Computed values

Al(CH3CH(CH2)CH3)(Me-amd) adsorbed on Al/Co-terminated CoAl(110), Me-amd: N,N'-dimethylacetamidinate; rev-vdW-DF2; smallest bond length between Al of the adsorbate and Co of the surface 2.34 Å; shortest bond from adsorbate Al to surface Al 2.93 Å; smallest bond length between N of the adsorbate and Co of the surface 2.19 Å; maximum Al-C bond length within the adsorbate 2.44 Å; maximum C–C bond distance in the adsorbate 1.53 Å; maximum Al-N bond length within the adsorbate 2.02 Å